Simulation summary

PET-OMAD-S (machine-learned potential) predicts that HfZrCN (space group P4/mmm) has a formation energy per atom of -1.5 eV atom⁻¹.
DFT (PBEsol) predicts that InAlSb$_2$ (space group R3m) has a formation energy per atom of -0.1 eV atom⁻¹.
In the lab, YN (Fm-3m) shows a formation enthalpy of -299.2 kJ/mol (cubic, 298 K). PET-OMat-S (machine-learned potential) gives B1 YN a formation energy per atom of -1.8 eV atom⁻¹.
rVV10 predicts that a sheet of MoReS3Se (space group Pm) (1 layer) has a formation energy per atom of -0.5 eV atom⁻¹.